{"formula": "BaSn3O4", "case": "sheet", "xc": "SCAN", "remark": "doubtful: it includes the strain energy of another functional's geometry", "energy of formation [eV per atom]": -1.62}
{"formula": "SrTlVO4", "sg": "P212121", "xc": "PBE+U", "energy of formation [eV per atom]": -2.52}
{"formula": "ordered Sn₀.₅Ge₀.₅", "sg": "R3m", "case": "+1% isotropic strain within the (0001) plane", "xc": "GFN1-xTB (tight binding)", "energy relative to the unstrained cell [meV/atom]": 1.610, "mean in-plane stress, positive in tension [GPa]": 0.801}
{"formula": "ordered Mg₀.₅Zn₀.₅S₀.₇₅Se₀.₂₅", "sg": "P1", "case": "P1 site ordering, fraction of unlike pairs = 67%", "xc": "B3LYP", "remark": "doubtful: it includes the strain energy of another functional's geometry", "energy relative to the Cm order with 58% unlike pairs [meV/atom]": 11.04}